Computed values

compound, symmetry, theory, vibrational free energy F_vib at T = 50 K [meV atom⁻¹], vibrational free energy F_vib at T = 100 K [meV atom⁻¹], vibrational free energy F_vib at T = 200 K [meV atom⁻¹], vibrational free energy F_vib at T = 298 K [meV atom⁻¹], vibrational free energy F_vib at T = 600 K [meV atom⁻¹], vibrational free energy F_vib at T = 1000 K [meV atom⁻¹]
K3(CO3)F, R-3c, r2SCAN meta-GGA, 68, 65, 49, 25, -85, -285
monoclinic Er₂OS₂, P2₁/c, r2SCAN meta-GGA, 42, 39, 24, -1, -117, -331
rhombohedral MgTi₂VO₆, R3, r2SCAN+U, 71, 71, 65, 53, -21, -173
monoclinic AgTeO₄, P2₁/c, r2SCAN meta-GGA, 66, 64, 55, 39, -48, -219